Calculated properties

La$_{4}$Ni$_{4}$As$_{2}$SbP [Imm2, no. 44] by DFT-PBEsol (remark: doubtful: the cell and its end members may not have kept one structure) => energy of mixing from La2Ni2AsP and La2Ni2AsSb in the P-6m2 structure -2.032 meV/atom